Calculated properties

LAK on r²SCAN geometries gives an O atom (bonded to 2 In, 1 Ga and 1 Zn at 1.94 to 2.35 Å) in amorphous InGaZnO4 (cooled at 3 K/ps) (defect-free, quenched sample 5) (remark: such values missed their lab check; a learned potential made the glass) a ¹⁷O quadrupolar coupling constant C_Q of 2.36 MHz.
ωB97X-D3(BJ) gives the transition state of the gas-phase reaction Hf(CH3O)(MeCp)2(CH3) + Si(NH2)4 → Hf(NHSi(NH2)3)(MeCp)2(CH3) + CH3OH (singlet path; second reactant: a molecular model of an amino group; surface modeled: silicon nitride) a forming H–O bond length of 1.12 Å and a MBO of the forming H–O bond of 0.55.